Within r²SCAN+rVV10, the coincidence interface of B20 CoSi(001) with Ti-terminated TiN(111) (matched at 6:15 surface cells, rotated by 0°, TiN strained by 1.5% and -2.4%) (remark: the same calculation in r2SCAN missed its lab check; an idealized interface; the interface was relaxed in a higher electronic state; its electronic or magnetic state is unsure) is found to have a work of adhesion per unit area of 4.46 J/m^2.